First-principles data

Ba₂CdWO₆ [I4/m] / r²SCAN (remark: doubtful: two programs disagree under PBEsol) / hole mass (harmonic mean over directions): 0.911 m_e
Ge₂SO₃ [Cm] / r2SCAN+rVV10 / hole mass (harmonic mean over directions): 0.488 m_e / highest zone-centre vibration of the computed cell: 629.4 cm⁻¹ / energy of mixing from GeS2 and GeO2 in the P63mc structure: 134.0 meV/atom
BeZn₄S₃Te₂ [R3m] / HLE17 / hole mass (harmonic mean over directions): 0.395 m_e
VCdI4 [C2/m] / r2SCAN+D3(BJ) / hole mass (harmonic mean over directions): 2.316 m_e / largest spin moment on one atom: 2.786 μB